First-principles data

crystal & space group & system & theory & remark & result \\
\hline
an In dangling bond (backed by two P and one O) with added F near the interface of Al2O3 on In-terminated InP(001) & - & 0.4 Å into the InP from interface 1, the upper cation-terminated (001) face of InP against Al2O3 & r²SCAN & one site in one model; includes a wider rearrangement of the stack; the site was built around H, so may be tight; a lower structure may be missing; the passivant also bonds to other atoms; not checked against measurements & E$_b$,F (positive if bound) w.r.t. interstitial F 9.1 Å into InP at E$_F$ = E$_V$(InP) 1.37 eV; E$_{bind}$(F) w.r.t. F_i 9.1 Å into InP, positive if bound, E$_F$ = E$_{midgap}$ of InP 1.37 eV \\
amorphous Ga2O3 & - & Ga atom (bonded to 5 O; 3.57 Å from the defect) at an O vacancy with one H 3.0 Å away (charge -1; as H on metal; the missing O was bonded to 3 Ga; the metals nearest to the vacant site are Ga at 1.5 Å, Ga at 1.8 Å, Ga at 2.3 Å, Ga at 3.2 Å and Ga at 3.5 Å) & r²SCAN & not checked against measurements; a learned potential made the glass; metals trap two of the electrons; without the cell's charged background, about 0.2 eV higher per unit of positive charge; with the core hole its sign may differ & Ga 1s binding energy shift without final-state effects, relative to the Ga average in the defect-free film -0.51 eV; ΔE$_B$(Ga 1s, initial state) with respect to the same site in the defect-free cell 0.17 eV \\
Si$_{0.5}$Ge$_{0.5}$(100) p(2×2) buckled-dimer surface with 6.5 Cl atoms nm⁻² adsorbed on the initially clean surface & - & removal of one surface atom as SiCl4(g), simulation cell with a 1.23 nm² cross-section parallel to the surface & rev-vdW-DF2//r2SCAN+rVV10 & not checked against measurements; an upper bound; one random arrangement of the alloy & energy required for removal at the least strongly held site found, any ligands being taken from the surface 2.67 eV \\
zinc(II) oxide & P6$_3$mc, No. 186 & Al replacing Zn at a screw-type threading dislocation with a c-type Burgers vector, [0001] Burgers vector, [0001] line, energetically preferred core among those found, defect–defect distance along the line 10.4 Å & r²SCAN & this method missed its lab check in Si & E$_b$ to the dislocation (q = +1, E$_b$ > 0 attractive) 0.22 eV \\
wurtzite aluminum nitride & P6$_3$mc, No. 186 & Zn at the Al position neighboring Zn at the Al position, charge +1, spin 3/2, about Cs symmetry, nucleus: Al with 4 N at 1.86 to 1.89 Å, 1.89 Å from the atom with the most spin & DD-PBE0 on HSE06 geometries & the isotropic part lacks core polarization & a$_{iso}$(²⁷Al) -15.8 MHz; b(²⁷Al) = (A$_∥$ − A$_{iso}$)/2 0.51 MHz \\
amorphous 2:3:1 indium-gallium-zinc oxide & - & 14 O atoms (those within 4 Å of the defect) at an O vacancy holding one H (charge +1; as H on metal; the missing O was bonded to 1 In, 2 Ga and 1 Zn; nearest metals Ga at 2.0 Å, Zn at 2.1 Å, In at 2.3 Å, Ga at 2.4 Å and Ga at 3.4 Å) & r²SCAN & not checked against measurements; a learned potential made the glass; includes a lasting rearrangement of the glass; without the cell's charged background, about 0.2 eV higher per unit of positive charge & average O 1s XPS binding-energy shift (initial-state approximation, referenced to the same atoms without the defect) 0.05 eV \\
dissociation of adsorbed CH$_2$CCH(CH$_2$)O into adsorbed CH$_2$CH(O)CCH and H on Ir(100) & - & - & r2SCAN+rVV10//rev-vdW-DF2 & not checked against measurements & reaction energy with each species adsorbed separately -0.52 eV \\
a 3-atom Bi cluster on bare Ge(100), with buckled dimers (p(2×2)) & - & lowest form found, unreacted with the surface & rev-vdW-DF2 & the same calculation in r2SCAN+rVV10 missed its lab check; may include a change of the surface itself & cluster binding energy per atom vs. separated adatoms on the surface (positive = bound) 0.46 eV; ΔE for detaching one adatom to infinite separation on the surface 0.26 eV; binding energy per atom relative to free atoms (positive = bound) 2.92 eV \\
initially bare Mo(110), then modified (added F: 4.8 per nm²) & - & recoil ejection of MoF from the surface, kick along the outward normal to the group MoF as a whole with ligands that it shared with its neighbours, which has 10 Mo-Mo, 1 Mo-F and 2 F-Mo bonds to the surface and whose Mo lies 1.37 Å below the highest atom, 0.84 nm² cell at 0 K & RPBE on r2SCAN geometries & the same calculation in r2SCAN missed its lab check on differences between elements' cohesive energies & single-point removal energy of neutral MoF with no geometry optimization 7.54 eV \\
Si$_2$H$_6$ on Ru(0001) with 3.1 Me-amd nm⁻² preadsorbed & - & 1.59 nm² cell, Me-amd: N,N'-dimethylacetamidinate & rev-vdW-DF2 & this method missed its lab check on clean surfaces; an adsorbed state may be short-lived; only a state on top of the layer, and a chemisorbed one may have been missed; it may split as it lands & adsorption energy ΔE$_{ads}$ (exothermic negative) -0.34 eV \\
titanium mononitride & Fm-3m, No. 225 & periodically ordered alloy containing 1 Nb_Ti per 8 Ti lattice sites, neutral Ti7NbN8 cell of symmetry Fm-3m, in tension along [100], other stresses relaxed & r²SCAN & - & tensile Cauchy stress σ at a strain of 13.6% 33.9 GPa; tensile Cauchy stress σ at a strain of 15% 33.7 GPa; tensile Cauchy stress σ at a strain of 17.5% 32.7 GPa \\
elementary step Al(CH$_3$CH(CH$_2$)CH$_3$)(CH$_3$O)* → Al(CH$_3$O)* + CH$_3$CH(CH$_2$)CH$_3$* on Al-terminated D0_23 ZrAl$_3$(110) & - & - & harmonic transition-state theory on optB88-vdW//rev-vdW-DF2 & the same calculation in rev-vdW-DF2 missed its lab check on barriers & decadic logarithm of the forward rate coefficient in s⁻¹ at 200 °C 3.0; decadic logarithm of the forward rate coefficient in s⁻¹ at 300 °C 4.8; decadic logarithm of the forward rate coefficient in s⁻¹ at 400 °C 6.0; log10(k$_{rev}$/s⁻¹) at 300 °C, per site at unit coverages 11.2 \\